Within DFT-r2SCAN, Hf-site Mg next to O-site F in HfO2 in No. 29 is found to have a metastable (0/-1) acceptor level above the valence band of 0.12 eV, a metastable (-1/-2) double acceptor level above the valence band of 5.05 eV and a metastable (-2/-3) triple acceptor level above the valence band of 4.85 eV.
A native O interstitial next to Zr-site Ge in monoclinic ZrO2 in No. 14 was studied in DFT-HSE06, where its metastable (-3/-4) transition level above the valence band equals 3.55 eV and its metastable (-3/-4) transition level below the conduction band equals 1.66 eV.